- cesium aluminum hydride (CsAlH2) in Cmcm, (100) surface plane, 5.9 Å thick film: N12-SX computed band gap 0.85 eV
- TeO2(010) surface in Fdd2, 7.9 Å thick film: hybrid DFT (HSE06) computed band gap 4.78 eV; vs lab value: bulk TeO2 (α, P41212): optical gap = 3.75 eV
- Fe3Ge in Fm-3m: TM computed band gap 0.00 eV
- vanadium sulfide (V5S4) in I4/m: HISS computed band gap 0.00 eV
- palladium gold tin antimonide (PdAuSn6Sb2) in C2, (100) surface plane, 17.4 Å thick film: hybrid DFT (HSE06) computed band gap 0.00 eV
- Zr2RuOsFe2Sn2 in P-42m: hybrid DFT (HSE06) computed band gap 1.17 eV
- platinum iron oxide (PtFeO2), (11-20) slab, around 8 Å in thickness, indices relative to the ordered structure's axes, outermost Fe exchanged for Ni: HSE03 computed band gap 0.00 eV
- CaTiN2 in Pmmn, (100) surface, 9.0 Å film: HISS computed band gap 3.03 eV
- Co3NiSiGe in Pmn2_1: hybrid DFT (HSE06) computed band gap 0.00 eV
- Ca-Sc-Au compound CaScAu4, (110) slab, t ≈ 10 Å, outermost Au atoms replaced with Ag: DFT (r2SCAN) computed band gap 0.00 eV
- titanium tantalum boride (TiTaB3) in Cmcm: DFT (r2SCAN) computed band gap 0.00 eV
- TaRh in P2/m: r²SCAN+SOC computed band gap 0.00 eV; vs lab value: TaRh (phase not stated): band gap = 0 eV (a metal, no gap)